The band of the Si-O stretch of OH bonded to Si (mixed with the bend of OH bonded to Si; motion of the slab's own bonds; 6 modes per cell) at the reacting site before the step La-O-H* + HfCl4 → La-O-HfCl3* + HCl (earlier: LaCp3 binds at O-H and loses Cp as CpH, then H2O replaces the grafted group's Cp with OH, releasing CpH (twice)) on SiO2(101) (α-cristobalite, 4.9 single silanols/nm²) (1.6 nm² cell) was studied in DFT-PBEsol (remark: such values missed their lab check in r2SCAN+rVV10; other bonds also changed, which the equation doesn't show), where its harmonic wavenumber (intensity-weighted mean) equals 874 cm-1.